First-principles data

compound; case; method; remark; result
a-Si3N4 slab terminated by NH2 (4.3 nm⁻²) and NH (4.3 nm⁻²); reaction Mo(CO)6 → Mo(CO)5* + CO, in-plane cell area 1.16 nm²; r2SCAN+rVV10; "its edge-sharing tetrahedra may be unusually reactive; one patch of a glass that a learned potential made; the slab has a lower form"; Mo–N bond length of the newly formed bond in the product 2.37 angstrom
α-cristobalite SiO2(101) with 4.9 Q3 silanols (single Si-OH) per nm²; "reaction O-MoCl4* + NH3 → O-MoCl3(NH2)* + HCl (co-reactant's ligand exchange; following O-H* + MoCl5 → O-MoCl4* + HCl; the grafted Mo is bonded to one O of the surface), in-plane supercell area 1.63 nm²"; r2SCAN+rVV10; -; length of the newly formed Mo-N bond in the product 1.89 angstrom
bare GaN(10-10); reaction MoO2Cl2 → MoO2Cl* + Cl* (dissociative adsorption), 0.99 nm² cell; r2SCAN+rVV10; -; "length of the newly formed Mo-N bond in the product 2.31 angstrom; length of the newly formed Cl-Ga bond in the product 2.15 angstrom"